Simulation summary

GGA-PBE gives YGa$_2$Al$_3$N$_6$ (Cm) an Y-site bond length averaged over the 4 nearest neighbours of 2.209 Å. vdW-DF-cx gives NbTaSTe3 (P3m1) a mean atomic volume of 24.8 A^3/atom. GGA-PBEsol gives Na3AgH4O4 (Cm) a minimum first-shell distance around Ag of 2.399 Å and a largest Ag–ligand distance in the first coordination shell of 2.617 Å. GGA-PBE gives BaCuRuAs$_2$ (I$\bar{4}$m2) (+1% (001) biaxial strain) a mean atomic volume of 21.9 A^3/atom.